Calculated properties

With PBEsol, we obtain for RP Ca₅Ti₄O₁₃ (Cmc2_1 relaxed to zero stress, ideal-RP-cell axes with a ≤ b, single domain, constant strain, 0 K) (remark: the same calculation in r2SCAN+rVV10 missed its lab check; a very soft mode makes the permittivity uncertain along one axis; functionals disagree over twofold along one direction; the cell is polar, so this may be a frozen ferroelectric's response) a lowest principal static k-value of 43.8, a middle eigenvalue of the static dielectric tensor of 252 and a max. principal static k-value of 620.